According to DFT (r2SCAN), Zr$_{2}$W$_{3}$Os (11$\bar{2}$3) [R$\bar{3}$m] has a WF of 4.0 eV. According to DFT (r2SCAN), ZrZnAlGe (112) [I$\bar{4}$m2] has a WF of 3.8 eV. At the DFT-PBEsol level, the (101) surface of RuSi [Pnma] shows a WF of 5.1 eV. At the DFT (r2SCAN) level, Sc$_{2}$Co$_{3}$Ge (10$\bar{1}$2) [P6$_{3}$/mmc] shows a WF of 3.1 eV. According to DFT (r2SCAN), Pt$_{7}$Sn$_{3}$ (510) [C2/m] has a WF of 5.0 eV. At the DFT (r2SCAN) level, TbNiRhAs$_{2}$ (101) [P4/nmm] (without spin polarization) shows a WF of 3.5 eV. According to DFT (r2SCAN), Ba$_{4}$Sm$_{2}$Cu$_{5}$SbO$_{14}$ (101) [P4/mbm] has a WF of 4.3 eV. At the DFT (r2SCAN) level, Ni (100) shows a WF of 5.0 eV. Measurements on it find a work function of 5.2 eV ((100) face). According to DFT (r2SCAN), Ni$_{2}$CuAl (111) [I4/mmm] (without spin polarization) has a WF of 4.4 eV. According to DFT-PBEsol, the (100) surface of Ni2CuSi [I4/mmm] (no spin) has a WF of 5.0 eV. At the DFT (r2SCAN) level, ZrGe (010) [Cmcm] shows a WF of 4.4 eV. According to r2SCAN+rVV10, the (0001) surface of Zr3B4Bi2 [P-3m1] has a WF of 4.1 eV.